Simulation summary

orthorhombic platinum(IV) selenide (Cmcm) by r2SCAN (remark: metallic, and in good metals electrons carry most of the heat) → ratio of bulk to shear moduli (K/G) 1.84, longitudinal speed of sound 3.66 km/s, transverse wave speed c$_{T}$ 2.06 km/s, v$_{m}$ 2.29 km/s, Debye temperature 250 K, κ$_{min}$ 0.58 W/(m·K)